Simulation summary

At the r²SCAN molecular dynamics level, one impact of a neutral 35 eV Ar atom on rearranged NH2/NH-functionalized a-Si3N4 surface (incident along the normal, aimed at a point 0.1 Å from the middle of the widest gap between the top atoms, on a line that passes 1.87 Å from H 2.1 Å below the top and 0.54 Å from N 3.1 Å below the top, slab at 0 K) (remark: the total energy wasn't well conserved; one trajectory, not a mean; a learned potential made the glass) shows a highest recoil energy among the slab's silicon atoms of 1.76 eV, a highest recoil energy among the slab's nitrogen atoms of 12.34 eV and a highest recoil energy among the slab's hydrogen atoms of 2.04 eV.

According to r²SCAN molecular dynamics, one impact of a neutral 15 eV Ar atom on Si(100)-2×1 fully covered by Br-Si-Si-Br dimers (incident along the normal, aimed at a point 0.1 Å from the middle of the widest gap between the top atoms, on a line that passes 1.90 Å from Si 1.2 Å below the top and 0.15 Å from Si 2.5 Å below the top, slab at 0 K) (remark: the total energy wasn't well conserved; one trajectory, not a mean) has a highest recoil energy among the slab's silicon atoms of 2.69 eV and a highest recoil energy among the slab's bromine atoms of 0.42 eV.